First-principles data

- orthorhombic AlB₃N₃As (space group Imm2), with the lattice vectors of AlB₃N₃P: LDA electron effective mass 0.54 m_0
- cubic Ba₂ZrPbO₆ (space group Fm3̄m), (111) in-plane biaxial strain of +0.75%: r²SCAN electron effective mass 0.37 m_0
- cubic AlF₃, (001) in-plane biaxial strain of -3%: r²SCAN electron effective mass 0.58 m_0
- tetragonal Hf₂TiSiO₈ (space group I4̄m2), (001) in-plane biaxial strain of -1%: LDA electron effective mass 1.62 m_0
- tetragonal ordered MgS₀.₄Se₀.₄Te₀.₂ (space group I4̄m2): PBE+D3(BJ) electron effective mass 0.19 m_0
- tetragonal ordered PbW₀.₅Mo₀.₅O₄ (space group I4̄), (100) in-plane biaxial strain of +3%: optB88-vdW (remark: doubtful) electron effective mass 1.17 m_0
- tetragonal PbTiO₃, +3% axial strain along [110] at fixed cross-section: GLLB-SC (remark: doubtful) electron effective mass 1.20 m_0
- tetragonal SrCaTiSnO₆ (space group P4mm): GGA-PBE (remark: doubtful) electron effective mass 0.68 m_0
- tetragonal CsPbI₃ (space group I4/mcm), +3.6% uniaxial strain parallel to [100]: AM05 electron effective mass 0.18 m_0
- monoclinic LaTaO₄, +0.5% uniaxial strain parallel to [010]: r²SCAN (remark: doubtful) electron effective mass 0.98 m_0
- monoclinic GeSiN₂O (space group Cc), -2% uniaxial strain parallel to [010]: GGA-PBEsol electron effective mass 0.43 m_0
- InGa3TeSe3 (space group P3m1), -2.4% biaxial strain in the (0001) plane, other dimensions held: PBEsol+D3(BJ) electron effective mass 0.09 m_0
- monoclinic ordered Sn₀.₂₅Ge₀.₇₅Se₀.₇₅Te₀.₂₅ (space group Pm), +0.75% uniaxial strain parallel to [010]: rev-vdW-DF2 electron effective mass 0.24 m_0
- trigonal GeBi₂Sb₂S₇ (space group P3m1): LDA (VWN) electron effective mass 0.20 m_0
- MgGeO3 (space group C2/m), +3% biaxial strain in the (001) plane, other dimensions held: GGA-PBEsol electron effective mass 0.29 m_0
- rhombohedral ordered Ge₀.₇Si₀.₃ (space group R3m), under 1 GPa: GGA-PBE (remark: doubtful) electron effective mass 0.16 m_0
- orthorhombic TiSnO₄ (space group Pnc2), -1.6% uniaxial strain parallel to [010]: GGA-PBEsol electron effective mass 0.97 m_0
- tetragonal Ba₂PbTi₃O₉ (space group P4/mmm): GGA-PBEsol electron effective mass 0.61 m_0
- NaLiNb2O6 (space group R3), +1.5% shear strain between [0001] and [11-20]: GGA-PBE electron effective mass 1.19 m_0
- CaSiO3 (space group Pnma): LDA electron effective mass 0.49 m_0
- rhombohedral Zn₂InSc₃O₈ (space group R3̄m): SCAN electron effective mass 0.36 m_0
- NbCl2I2 (space group Immm): r²SCAN+D3(BJ) electron effective mass 1.66 m_0
- orthorhombic ordered In₀.₈Al₀.₂P (space group Imm2), under 2 GPa: GLLB-SC electron effective mass 0.12 m_0
- rhombohedral ordered Ge₂.₅Si₀.₅N₄ (space group R3̄m): GGA-PBEsol electron effective mass 0.40 m_0